Q: What does PBE give for the (010) surface of Ni2GeSi [P21/m] (5.1 Å film)?
A: The work function φ is 4.51 eV.

Task: estimate the r2SCAN result for Sn substituting for V in alpha-V2O5 [Pmmn] (12.5% Sn).
Answer: total spin magnetic moment of the cell 1 μ_B and highest spin magnetic moment among all atomic sites 0.752 μ_B